DFT results

## Ru(10-11) slab with a single N-for-Ru substitution at 0.3 Å depth, N relaxes off the site
rev-vdW-DF2 results
N height above the topmost atoms of the clean surface: 0.58 Å
N displacement from the ideal lattice site: 2.14 Å
closest nitrogen–ruthenium contact distance: 1.95 Å
Bader net atomic charge Q(N): -0.86 e
largest host-lattice atomic displacement u_max: 0.15 Å

## N absorbed interstitially just under the (111) surface of Mo, 1.9 N atoms/nm², most stable site up to 2.15 Å deep
rev-vdW-DF2 results
N height above the topmost atoms of the clean surface: -2.40 Å
closest nitrogen–molybdenum contact distance: 2.01 Å
Bader net atomic charge Q(N): -1.36 e

## substitutional N on one Si site 3.1 Å below the Si-terminated C54-TiSi2(111) surface, axes a < b < c, N relaxes off the site
rev-vdW-DF2 results
remark: the clean surface is partly reconstructed; a host atom moved far off its site
N height above the topmost atoms of the clean surface: -3.66 Å
N displacement from the ideal lattice site: 1.00 Å
closest nitrogen–silicon contact distance: 1.92 Å
closest nitrogen–titanium contact distance: 1.98 Å
Bader net atomic charge Q(N): -1.69 e
largest host-lattice atomic displacement u_max: 1.24 Å